Simulation summary

We ran r2SCAN on the (211) surface of MnAuSn (F-43m) and found that its surface energy is 1.06 J/m².
We ran r2SCAN on the (100) surface plane of Ba2BiIrO6 (R-3) and found that its surface energy is 0.57 J/m².
When the (113) surface plane of HfPd15Sn4 (P4/mmm) is calculated with r²SCAN+rVV10, the surface energy is 1.86 J/m².
We ran r2SCAN on the (310) surface of tetragonal Mo5Si3 (I4/mcm) and found that its surface energy is 2.68 J/m².
We ran r²SCAN+rVV10 on the (221) surface plane of Ac2CaGe2 (P4/mbm) and found that its surface energy is 1.15 J/m².
When the (201) surface of TmVO3 (Pnma) is calculated with r2SCAN (remark: may be polar), the surface energy is 1.70 J/m².
When the (10-2) surface plane of arsenic monosulfide (As4S4) (C2/c) is calculated with r²SCAN+rVV10, the surface energy is 0.19 J/m².
When the (10-11) surface plane of GeNTi2 (P6_3/mmc) is calculated with r2SCAN, the surface energy is 1.71 J/m².